First-principles data

PBEsol ΔSCF on r2SCAN+rVV10 geometries run on bare, unpassivated (110) RuAl, C atom (bonded to 3 H and Al) of intact adsorbed AlMeCl2, adsorbed at a surface density of 1.00 × 10¹⁴ per cm² (remark: not checked against measurements; at best metastable, as a reacted form is lower) finished: core-level C 1s binding-energy shift (relative to C bonded to 3 H and Al in gaseous AlMeCl2, after adding the adsorbate-free surface's work function) = -2.61 eV
rev-vdW-DF2 run on lone copper adatom on the graphene surface, before reaction with the surface (remark: the same calculation in r2SCAN+rVV10 missed its lab check) finished: binding energy against the free atom (positive if bound) = 0.40 eV